{"formula": "Ca5(AsO4)3(O2)", "sg": "P63/m", "xc": "r2SCAN", "nearest-neighbour spacing d(O–O) [Å]": 1.31, "nearest-neighbour bond length d(As–O) [Å]": 1.67, "nearest-neighbour bond length d(Ca–O) [Å]": 2.34}
{"formula": "FrKPo4", "sg": "P4/mmm", "xc": "r2SCAN+rVV10", "nearest-neighbour spacing d(Po–Po) [Å]": 3.31, "nearest-neighbour bond length d(K–Po) [Å]": 3.68, "nearest-neighbour bond length d(Fr–Po) [Å]": 4.03}
{"formula": "AlZn2AuBa", "sg": "No. 107", "xc": "r2SCAN", "nearest-neighbour bond length d(Au–Al) [Å]": 2.59, "nearest-neighbour bond length d(Zn–Al) [Å]": 2.63, "nearest-neighbour bond length d(Ba–Zn) [Å]": 3.47}
{"formula": "Mn4VZr", "sg": "No. 160", "xc": "r2SCAN", "nearest-neighbour spacing d(Mn–Mn) [Å]": 2.48, "nearest-neighbour bond length d(Zr–Mn) [Å]": 2.86, "nearest-neighbour bond length d(V–Mn) [Å]": 2.88}
{"formula": "In3Ir2Zr2Hf", "sg": "No. 38", "xc": "r2SCAN", "nearest-neighbour bond length d(Hf–Ir) [Å]": 2.76, "nearest-neighbour bond length d(Zr–Ir) [Å]": 2.79, "nearest-neighbour bond length d(Ir–In) [Å]": 2.95}
{"formula": "Ca3Fe2O6", "sg": "I4/mmm", "xc": "r2SCAN+U", "nearest-neighbour bond length d(Fe–O) [Å]": 1.88, "nearest-neighbour bond length d(Ca–O) [Å]": 2.23}
{"formula": "Sr4Ba2Sb3F2", "sg": "No. 139", "xc": "r2SCAN+rVV10", "nearest-neighbour bond length d(Sr–F) [Å]": 2.57, "nearest-neighbour bond length d(Ba–F) [Å]": 2.89, "nearest-neighbour bond length d(Sr–Sb) [Å]": 3.33}
{"formula": "C20H20F6O4PS12", "sg": "P-1", "xc": "r2SCAN+rVV10", "nearest-neighbour bond length d(C–H) [Å]": 1.09, "nearest-neighbour spacing d(C–C) [Å]": 1.36, "nearest-neighbour bond length d(C–O) [Å]": 1.39, "nearest-neighbour bond length d(P–F) [Å]": 1.62, "nearest-neighbour bond length d(C–S) [Å]": 1.73}
{"formula": "NpNd3Tl3S8", "sg": "No. 166", "xc": "r2SCAN+rVV10", "nearest-neighbour bond length d(Np–S) [Å]": 2.71, "nearest-neighbour bond length d(Nd–S) [Å]": 2.83, "nearest-neighbour bond length d(Tl–S) [Å]": 3.23}
{"formula": "PtRu2Nb", "sg": "No. 123", "xc": "r2SCAN", "nearest-neighbour bond length d(Nb–Ru) [Å]": 2.75, "nearest-neighbour bond length d(Ru–Pt) [Å]": 2.75}
{"formula": "Ti2ZnLa2O8", "sg": "No. 115", "xc": "r2SCAN", "nearest-neighbour bond length d(Ti–O) [Å]": 1.79, "nearest-neighbour bond length d(Zn–O) [Å]": 2.02, "nearest-neighbour bond length d(La–O) [Å]": 2.41}
{"formula": "Ru6FeP4", "sg": "No. 187", "xc": "r2SCAN", "nearest-neighbour bond length d(Ru–P) [Å]": 2.27, "nearest-neighbour bond length d(Fe–P) [Å]": 2.87}
{"formula": "FeNiRhPd", "sg": "Pmmm", "xc": "r2SCAN", "nearest-neighbour bond length d(Fe–Rh) [Å]": 2.60, "nearest-neighbour bond length d(Ni–Pd) [Å]": 2.60}
{"formula": "Au4AgCa3", "sg": "No. 123", "xc": "r2SCAN", "nearest-neighbour bond length d(Ag–Au) [Å]": 3.02, "nearest-neighbour bond length d(Ca–Au) [Å]": 3.02}
{"formula": "AgMn4Ti5", "sg": "No. 123", "xc": "r2SCAN", "nearest-neighbour bond length d(Ti–Mn) [Å]": 2.52, "nearest-neighbour bond length d(Ti–Ag) [Å]": 2.91}
{"formula": "SrBOF3", "sg": "No. 14", "xc": "r2SCAN", "nearest-neighbour bond length d(B–O) [Å]": 1.42, "nearest-neighbour bond length d(B–F) [Å]": 1.44, "nearest-neighbour bond length d(Sr–F) [Å]": 2.52}
{"formula": "Sn2YBa", "sg": "No. 123", "xc": "r2SCAN", "nearest-neighbour spacing d(Sn–Sn) [Å]": 2.94, "nearest-neighbour bond length d(Y–Sn) [Å]": 3.27, "nearest-neighbour bond length d(Ba–Sn) [Å]": 3.71}
{"formula": "Y2Ni3Ga5", "sg": "Ibam", "xc": "r2SCAN", "nearest-neighbour bond length d(Ni–Ga) [Å]": 2.39, "nearest-neighbour bond length d(Y–Ga) [Å]": 2.99}
{"formula": "Nb3Ni", "sg": "Cmmm", "xc": "r2SCAN", "nearest-neighbour bond length d(Nb–Ni) [Å]": 2.59, "nearest-neighbour spacing d(Nb–Nb) [Å]": 2.75}
{"formula": "Cu2Ni2Mg7", "sg": "No. 12", "xc": "r2SCAN", "nearest-neighbour bond length d(Mg–Ni) [Å]": 2.59, "nearest-neighbour bond length d(Mg–Cu) [Å]": 2.63}
{"formula": "CuPt2Ge", "sg": "No. 63", "xc": "r2SCAN", "nearest-neighbour bond length d(Pt–Ge) [Å]": 2.51, "nearest-neighbour bond length d(Pt–Cu) [Å]": 2.64}
{"formula": "Ca5GeBi2", "sg": "No. 62", "xc": "r2SCAN+rVV10", "nearest-neighbour bond length d(Ca–Ge) [Å]": 2.93, "nearest-neighbour bond length d(Ca–Bi) [Å]": 3.27}
{"formula": "Y2TiPt3Ge4", "sg": "P-4m2", "xc": "r2SCAN", "nearest-neighbour bond length d(Pt–Ge) [Å]": 2.46, "nearest-neighbour bond length d(Ti–Ge) [Å]": 2.58, "nearest-neighbour bond length d(Y–Ge) [Å]": 3.16}
{"formula": "ZrTeS4", "sg": "No. 10", "xc": "r2SCAN+rVV10", "nearest-neighbour bond length d(Zr–S) [Å]": 2.58, "nearest-neighbour bond length d(Te–S) [Å]": 2.64}
{"formula": "InAu5Ag4", "sg": "No. 123", "xc": "r2SCAN", "nearest-neighbour spacing d(Ag–Ag) [Å]": 2.85, "nearest-neighbour spacing d(Au–Au) [Å]": 2.85, "nearest-neighbour bond length d(Au–In) [Å]": 2.92}
{"formula": "ordered In0.5Ga2.5Sn2", "sg": "No. 123", "xc": "r2SCAN", "nearest-neighbour bond length d(Ga–Sn) [Å]": 3.08, "nearest-neighbour bond length d(In–Ga) [Å]": 3.14}
{"formula": "IrMo3Nb4", "sg": "No. 47", "xc": "r2SCAN", "nearest-neighbour bond length d(Nb–Mo) [Å]": 2.74, "nearest-neighbour bond length d(Nb–Ir) [Å]": 2.78}
{"formula": "Sn4Pt4Sr3", "sg": "No. 217", "xc": "r2SCAN", "nearest-neighbour bond length d(Pt–Sn) [Å]": 2.57, "nearest-neighbour bond length d(Sr–Pt) [Å]": 3.39}
{"formula": "FeRb2Cl4", "sg": "No. 139", "xc": "r2SCAN+U+rVV10", "nearest-neighbour bond length d(Fe–Cl) [Å]": 2.46, "nearest-neighbour bond length d(Rb–Cl) [Å]": 3.24}
{"formula": "Cs3Mo2O8H", "sg": "C2/m", "xc": "r2SCAN", "nearest-neighbour bond length d(O–H) [Å]": 1.21, "nearest-neighbour bond length d(Mo–O) [Å]": 1.75, "nearest-neighbour bond length d(Cs–O) [Å]": 3.06}
{"formula": "ScLa2Sb2", "sg": "No. 127", "xc": "r2SCAN+rVV10", "nearest-neighbour bond length d(Sc–Sb) [Å]": 3.09, "nearest-neighbour bond length d(La–Sb) [Å]": 3.15}
{"formula": "PdSi3P2", "sg": "P1", "xc": "r2SCAN", "nearest-neighbour bond length d(Si–P) [Å]": 2.24, "nearest-neighbour spacing d(Si–Si) [Å]": 2.36, "nearest-neighbour bond length d(Pd–Si) [Å]": 2.37}